First-principles data

Within RPBE//rev-vdW-DF2, the reaction AlH3(N(CH3)3)* → AlH3* + N(CH3)3* on Al-terminated γ-TiAl(110) precovered with 7.3 Br per nm² (1.37 nm² cell) (remark: the layer has a lower arrangement that the search missed; the barrier may be too high, as the path starts above the reactants' lowest state; the saddle has no imaginary mode on a rigid slab; the surface itself rearranges; counts from the reactant's rearranged layer; the top may be too high, as its layer is in a higher form than the reactant's; may include a further rebuilding of the surface) is found to have an energy of the transition state less that on the clean surface, both relative to the gas of 0.47 eV.
the reaction H2* → 2 H* on Mo(110) precovered with 1.7 PhMe per nm² (1.75 nm² cell) was studied in RPBE//rev-vdW-DF2 (remark: the search may have missed a lower arrangement of the layer; the clean surface's cell may differ in width), where its energy of the transition state less that on the clean surface, both relative to the gas equals 0.05 eV.
Within r2SCAN+rVV10//rev-vdW-DF2, the reaction MoCl$_{5}$* → MoCl$_{4}$* + Cl* on Si-terminated Mo$_{3}$Si(110) precovered with 7.4 Cl per nm² (1.35 nm² cell) (remark: the same calculation in rev-vdW-DF2 missed its lab check on clean surfaces' barriers; the layer rearranges into a higher form than its reference, and a lower one may exist; it binds differently on the clean surface) is found to have an energy of the transition state less that on the clean surface, both relative to the gas of 3.49 eV.
Within optB88-vdW//rev-vdW-DF2, the reaction N2H4* → 2 NH2* on Ir(111) precovered with 3.1 acac per nm² (1.61 nm² cell, acac: acetylacetonate) (remark: the same calculation in rev-vdW-DF2 missed its lab check on clean surfaces' barriers; the layer has a lower arrangement that the search missed; the search may have missed a lower arrangement of the layer; the clean surface's cell may differ in width) is found to have an energy of the transition state less that on the clean surface, both relative to the gas of 0.60 eV.
Within RPBE//rev-vdW-DF2, the CH$_{3}$CH(CH$_{3}$)OH* → CH$_{3}$CH(CH$_{2}$)OH* + H* step on rhodium(111) carrying 2.5 preadsorbed N,N'-dimethylacetamidinate (Me-amd) ligands per nm² (1.57 nm² cell, Me-amd: N,N'-dimethylacetamidinate) (remark: it binds differently on the clean surface; the clean surface's cell may differ in width) is found to have an energy of the transition state less that on the clean surface, both relative to the gas of 0.67 eV.
the reaction Si3H8* + Cl* → SiH3SiH2SiH2* + HCl* on Si-terminated MnP-type RhSi(011) (axes b < a < c) precovered with 7.6 Cl per nm² (1.58 nm² cell) was studied in RPBE//rev-vdW-DF2 (remark: the layer rearranges into a higher form than its reference, and a lower one may exist; it binds differently on the clean surface; the clean surface's value is doubtful), where its energy of the transition state less that on the clean surface, both relative to the gas equals 2.77 eV.
Within r2SCAN+rVV10//rev-vdW-DF2, HCOOH* → COOH* + H* on ethylbenzene-precovered Ru(10$\bar{1}$5) (1.8 molecules/nm²) (1.69 nm² cell, PhEt: ethylbenzene) (remark: the same calculation in rev-vdW-DF2 missed its lab check on clean surfaces' barriers; the clean surface was searched harder than the layer; the saddle is mainly another motion than the bond's breaking; the clean surface's cell may differ in width; the clean surface's value is doubtful) is found to have an energy of the transition state less that on the clean surface, both relative to the gas of 0.11 eV.
the reaction SiH3CH3* → SiH2CH3* + H* on Si-terminated NiSi2(111) precovered with 15.6 Ni per nm² (1.15 nm² cell) was studied in RPBE//rev-vdW-DF2 (remark: it binds differently on the clean surface; the top lies below the separated reactants or products), where its energy of the transition state less that on the clean surface, both relative to the gas equals -1.80 eV.
the reaction Cu(iPr-amd)* + H* → Cu* + HiPr-amd* on Al-terminated θ-CuAl2(001) precovered with 16.4 H per nm² (1.83 nm² cell, HiPr-amd: N,N'-diisopropylacetamidine, iPr-amd: N,N'-diisopropylacetamidinate) was studied in optB88-vdW//rev-vdW-DF2 (remark: the same calculation in rev-vdW-DF2 missed its lab check on clean surfaces' barriers; the barrier may be too high, as the path starts above the reactants' lowest state; the surface itself rearranges; the layer rearranges into a higher form than its reference, and a lower one may exist; may include a further rebuilding of the surface; the clean surface's value is doubtful; the barrier may be too low, as DFT didn't follow the whole path; the clean surface's cell may differ in width), where its energy of the transition state less that on the clean surface, both relative to the gas equals 1.15 eV.
the reaction CH2C* → CHC* + H* on Al-terminated Al3Ti(110) precovered with 10.7 C per nm² (1.4 nm² cell) was studied in rev-vdW-DF2 (remark: this method missed its lab check on clean surfaces' barriers; the layer has a lower arrangement that the search missed; the surface itself rearranges; counts from the reactant's rearranged layer; may include a further rebuilding of the surface), where its energy of the transition state less that on the clean surface, both relative to the gas equals -1.26 eV.
the Si$_{3}$H$_{8}$* → SiH$_{3}$SiHSiH$_{3}$* + H* step on Co/Si-terminated CoSi(100) carrying 0.6 preadsorbed 1,4-diisopropyl-1,4-diazabutadiene (iPr-dad) ligands per nm² (1.56 nm² cell, iPr-dad: 1,4-diisopropyl-1,4-diazabutadiene) was studied in rev-vdW-DF2 (remark: this method missed its lab check on clean surfaces' barriers; the clean surface's value is doubtful; the clean surface's cell may differ in width), where its energy of the transition state less that on the clean surface, both relative to the gas equals -0.04 eV.
Within r2SCAN+rVV10//rev-vdW-DF2, the reaction Ni(acac)2* → Ni(acac)* + acac* on Ni/Si-terminated NiSi(111) precovered with 2.6 Si per nm² (1.54 nm² cell, acac: acetylacetonate) (remark: the same calculation in rev-vdW-DF2 missed its lab check on clean surfaces' barriers; DFT didn't follow the whole path; it binds differently on the clean surface; the clean surface's value is doubtful) is found to have an energy of the transition state less that on the clean surface, both relative to the gas of 0.80 eV.
the dissociation of adsorbed SiHCl$_{3}$ into adsorbed SiCl$_{3}$ and adsorbed H on the Si-terminated (011) surface of PtSi (b < a < c setting) precovered with 5.1 F per nm² (1.58 nm² cell) was studied in rev-vdW-DF2 (remark: this method missed its lab check on clean surfaces' barriers; it binds differently on the clean surface), where its energy of the transition state less that on the clean surface, both relative to the gas equals 0.53 eV.
Within rev-vdW-DF2, the reaction Al(CH3)3Br* → Al(CH3)3* + Br* on Al-terminated Al3Ta(110) precovered with 8.6 C per nm² (1.4 nm² cell) (remark: this method missed its lab check on clean surfaces' barriers; the layer has a lower arrangement that the search missed; the surface itself rearranges; counts from the reactant's rearranged layer; may include a further rebuilding of the surface; the clean surface's value is doubtful) is found to have an energy of the transition state less that on the clean surface, both relative to the gas of -0.51 eV.
Within RPBE//rev-vdW-DF2, Cl loss from WO$_{2}$Cl* to give WO$_{2}$* and Cl* on the Si-terminated (112) facet of tetragonal-phase WSi$_{2}$ already carrying 12.9 O adatoms per nm² (1.24 nm² cell) (remark: the saddle has no imaginary mode on a rigid slab; the surface itself rearranges; the layer rearranges into a higher form than its reference, and a lower one may exist; may include a further rebuilding of the surface) is found to have an energy of the transition state less that on the clean surface, both relative to the gas of 1.92 eV.
the step RuH$_{2}$(PF$_{3}$)$_{4}$* + H* → RuH(PF$_{3}$)$_{4}$* + H$_{2}$* on Al-terminated RuAl(100) at a pre-existing H coverage of 13.6 per nm² (1.61 nm² cell) was studied in RPBE//rev-vdW-DF2 (remark: the clean surface's value is doubtful; the clean surface's cell may differ in width), where its energy of the transition state less that on the clean surface, both relative to the gas equals -0.13 eV.